First-principles data

| Crystal | Case | Functional | Remark | Weakening of adsorption relative to the clean surface (positive if weaker) [eV] |
|---|---|---|---|---|
| CH3O on Ru(0001) with 1.9 chd nm⁻² preadsorbed | 1.59 nm² cell, chd: 1,3-cyclohexadiene | optB88-vdW//rev-vdW-DF2 | the same calculation in rev-vdW-DF2 missed its lab check on clean surfaces; the clean surface's cell may differ in width | 0.14 |
| HCOO adsorbed on Rh(111) precovered with 1.3 acac per nm² | 1.57 nm² cell, acac: acetylacetonate | r²SCAN+rVV10//rev-vdW-DF2 | the same calculation in rev-vdW-DF2 missed its lab check on clean surfaces; the slab's lower magnetic state isn't used; the clean surface's cell may differ in width | -0.15 |
| CH3 adsorbed on Si-terminated CoSi2(111) precovered with 0.7 iPr-dad per nm² | 1.49 nm² cell, iPr-dad: 1,4-diisopropyl-1,4-diazabutadiene | optB88-vdW//rev-vdW-DF2 | the same calculation in rev-vdW-DF2 missed its lab check on clean surfaces; the clean surface's cell may differ in width | -0.02 |
| SiH3N(CH3)2 on tetragonal MoSi2(112), Si-terminated, precovered with (CH3)3CN (2.4 nm⁻²) | slab cell with a surface area of 1.65 nm² | rev-vdW-DF2 | this method missed its lab check on clean surfaces; the clean surface's cell may differ in width; it binds differently on the clean surface | 0.90 |
| SiCl4 adsorbed on Si-terminated IrSi(011) (axes b < a < c) precovered with 19.1 Ir per nm² | 1.57 nm² cell | rev-vdW-DF2 | this method missed its lab check on clean surfaces; the surface itself rearranges; it binds differently on the clean surface | -0.22 |
| Ir(C2H4)2(acac) adsorbate on Ir(111) in the presence of 15.5 pre-adsorbed Zn atoms per nm² | 1.61 nm² cell, acac: acetylacetonate | optB88-vdW//rev-vdW-DF2 | the same calculation in rev-vdW-DF2 missed its lab check on clean surfaces; it may split as it lands; it binds differently on the clean surface | 1.42 |
| Mo(cyclo[C(CH2)CHCHCHCHCH])(PhMe) adsorbed on Mo(110) precovered with 9.1 O per nm² | slab cell with a surface area of 1.75 nm² | r²SCAN+rVV10//rev-vdW-DF2 | the same calculation in rev-vdW-DF2 missed its lab check on clean surfaces; an adsorbate's ring lies on the surface, and has nearly left its metal; it binds differently on the clean surface | 2.49 |
| IrCl(CO)3 on Al/Ir-terminated IrAl(110) with 7.8 preadsorbed H atoms/nm² | slab cell with a surface area of 1.02 nm² | rev-vdW-DF2 | this method missed its lab check on clean surfaces; a bond is so stretched that an adsorbate may be little more than its pieces; an adsorbed state may be short-lived; it may split as it lands | -0.03 |
| AlH(CH3) adsorbed on aluminum-terminated RuAl(100) with a precoverage of 2.5 ethylcyclopentadienyl per nm² | slab cell with a surface area of 1.61 nm² | RPBE//rev-vdW-DF2 | the same calculation in rev-vdW-DF2 missed its lab check on clean surfaces; the layer rearranges into a higher form than its reference, and a lower one may exist; the search may have missed a lower arrangement of the layer; the clean surface's cell may differ in width | 0.73 |
| NbBr5 adsorbed on Si-terminated NbSi2(10-12) precovered with 6.5 CH3 per nm² | 1.53 nm² cell | r²SCAN+rVV10//rev-vdW-DF2 | the same calculation in rev-vdW-DF2 missed its lab check on clean surfaces; the surface itself rearranges; includes a transfer of charge that depends on the cell, and is probably overstated; it may split as it lands; an adsorbed state may be short-lived; may include a further rebuilding of the surface; it binds differently on the clean surface | 1.76 |
| SiH4 adsorbed on Si-terminated Mo3Si(110) precovered with 17.7 Si per nm² | 1.35 nm² cell | optB88-vdW//rev-vdW-DF2 | the same calculation in rev-vdW-DF2 missed its lab check on clean surfaces; the search may have missed a lower arrangement of the layer; it binds differently on the clean surface | 0.86 |
| SiH3Cl/Cl-covered δ-Ni2Si(100) (b < a < c, Ni-terminated, 5.7 Cl/nm²) | slab cell with a surface area of 1.05 nm² | RPBE//rev-vdW-DF2 | the same calculation in rev-vdW-DF2 missed its lab check on clean surfaces; the layer rearranges into a higher form than its reference, and a lower one may exist; it may split as it lands | 0.61 |
| HCl adsorbed on the H-precovered Al-terminated θ-CuAl2(001) surface (19.2 H atoms/nm²) | slab cell with a surface area of 1.46 nm² | optB88-vdW//rev-vdW-DF2 | the same calculation in rev-vdW-DF2 missed its lab check on clean surfaces; an adsorbed state may be short-lived | 0.06 |
| Ti(C6H6)2 adsorbate on a C54-type TiSi2(111) slab with Si termination and 1.7 preadsorbed C6H6 per nm² | slab cell with a surface area of 1.82 nm² | optB88-vdW//rev-vdW-DF2 | the same calculation in rev-vdW-DF2 missed its lab check on clean surfaces; it binds differently on the clean surface | -0.32 |
| SiH3N(CH3)2 adsorbate on the Co/Si-terminated CoSi(100) surface carrying 1.9 C2H5C5H4 per nm² | slab cell with a surface area of 1.56 nm² | optB88-vdW//rev-vdW-DF2 | the same calculation in rev-vdW-DF2 missed its lab check on clean surfaces; an adsorbed state may be short-lived; it may split as it lands; the clean surface's cell may differ in width | 0.56 |